Formula & Space group & Theory & Result \\
\hline
orthorhombic SnIn5Mg6 & Cmmm & r²SCAN & mean Bader basin volume (Mg) 8.2 Å³; mean Bader basin volume (In) 36.9 Å³; mean Bader basin volume (Sn) 40.0 Å³ \\
orthorhombic AuNb6Ta5 & Immm & r²SCAN & mean Bader basin volume (Ta) 18.4 Å³; mean Bader basin volume (Nb) 16.6 Å³; mean Bader basin volume (Au) 22.9 Å³ \\
FeVTe4 & Pmn21 & r2SCAN+rVV10 & mean Bader basin volume (Fe) 12.1 Å³; mean Bader basin volume (V) 11.2 Å³; mean Bader basin volume (Te) 31.6 Å³ \\
orthorhombic SnRh3LaB & Cmcm & r²SCAN & mean Bader basin volume (La) 22.2 Å³; mean Bader basin volume (Rh) 20.5 Å³; mean Bader basin volume (Sn) 20.3 Å³; mean Bader basin volume (B) 7.2 Å³ \\
K3YBi2S6 & C2/m & r2SCAN+rVV10 & mean Bader basin volume (K) 20.8 Å³; mean Bader basin volume (Y) 14.7 Å³; mean Bader basin volume (Bi) 22.0 Å³; mean Bader basin volume (S) 32.6 Å³ \\
tetragonal CoCu2GeSe4 & I-4 & r²SCAN & mean Bader basin volume (Cu) 15.0 Å³; mean Bader basin volume (Co) 14.2 Å³; mean Bader basin volume (Ge) 16.6 Å³; mean Bader basin volume (Se) 27.4 Å³ \\
monoclinic SnGaSr2N & P21/m & r2SCAN+rVV10 & mean Bader basin volume (Sr) 20.2 Å³; mean Bader basin volume (Ga) 21.1 Å³; mean Bader basin volume (Sn) 44.6 Å³; mean Bader basin volume (N) 20.4 Å³ \\
orthorhombic Zn5AuLa2 & Cmcm & r²SCAN & mean Bader basin volume (La) 22.8 Å³; mean Bader basin volume (Au) 30.0 Å³; mean Bader basin volume (Zn) 18.1 Å³ \\
tetragonal CdSrF4 & I41/a & r²SCAN & mean Bader basin volume (Sr) 15.9 Å³; mean Bader basin volume (Cd) 14.2 Å³; mean Bader basin volume (F) 14.2 Å³ \\
tetragonal NH4CuCl3 & P-4m2 & r2SCAN+U & mean Bader basin volume (N) 14.2 Å³; mean Bader basin volume (H) 2.8 Å³; mean Bader basin volume (Cu) 10.5 Å³; mean Bader basin volume (Cl) 26.0 Å³ \\
monoclinic TaZnSr2O6 & C2/m & r²SCAN & mean Bader basin volume (Sr) 15.9 Å³; mean Bader basin volume (Zn) 7.9 Å³; mean Bader basin volume (Ta) 8.8 Å³; mean Bader basin volume (O) 12.9 Å³ \\
Y3RuAl3 & C2/m & r²SCAN & mean Bader basin volume (Y) 17.9 Å³; mean Bader basin volume (Ru) 33.5 Å³; mean Bader basin volume (Al) 24.1 Å³ \\